DFT results

compound, case, method, remark, defect transition level (-1/-2) above E_V of Si0.5Ge0.5 [eV], conduction band minimum of Si0.5Ge0.5 minus the (-1/-2) charge transition level [eV], "E(-1/-2) − E_V, with E_V of amorphous SiO2 [eV]", (-1/-2) charge transition level below the CBM of amorphous SiO2 [eV]
"O_i near the SiO2/Si0.5Ge0.5(001) interface, Si0.5Ge0.5 strained to Si", "depth of 0.3 Å in amorphous SiO2 from interface 1, 2 Si neighbor(s) in charge state 0, 2 Si neighbor(s) in charge state -2", hybrid DFT (HSE06), one site in one model; a metastable level; its rebonding leaves an atom further out short of a bond; this method missed its lab check, 0.63, 0.11, 4.64, 2.83